DFT results

PBEsol run on F6GaInMn (space group #149), (0001)-plane biaxial strain: -1.5% (remark: without LO-TO splitting) finished: maximum zone-center phonon frequency (no LO-TO splitting) = 489 cm-1
PBEsol run on TiMo2 (space group Fd-3m) (remark: without LO-TO splitting) finished: maximum zone-center phonon frequency (no LO-TO splitting) = 372 cm-1
Stillinger-Weber (force field) run on S3Te4Zn7 (space group #44), sheared by +3% between the [001] and [100] axes (remark: without LO-TO splitting) finished: maximum zone-center phonon frequency (no LO-TO splitting) = 458 cm-1
PBEsol run on RbNiSe2 (space group I-4m2) (remark: without LO-TO splitting) finished: maximum zone-center phonon frequency (no LO-TO splitting) = 292 cm-1